CH on the (111) surface of rhodium precovered with 15.9 zinc atoms per nm², 1.01 nm² cell / rev-vdW-DF2 (remark: this method missed its lab check on clean surfaces) / formation energy (against CH4(g) and H2(g)): 2.94 eV / change in adsorption energy from the clean surface (positive if weaker): 2.35 eV
NCH2CHN adsorbed on Al/Ni-terminated NiAl(110) / rev-vdW-DF2 (remark: this method missed its lab check) / formation energy (against NH3(g), CH4(g) and H2(g)): 2.50 eV
Al(N(CH3)2) adsorbed on Mo(321) / RPBE//rev-vdW-DF2 (remark: the same calculation in rev-vdW-DF2 missed its lab check) / formation energy (against Al(s), CH4(g), NH3(g) and H2(g)): 0.44 eV
F_i in a-In-Ga-Zn-O (In:Ga:Zn = 10:1:1), at a site where it rests at charge -1 as a fluoride ion, with F bonded to In at 2.14 Å, In at 2.52 Å, In at 2.54 Å, Fermi level at the conduction band minimum, against ½F2 / r2SCAN (remark: a learned potential made the glass; not checked against measurements; one site in one model) / formation energy (charge -1): -3.20 eV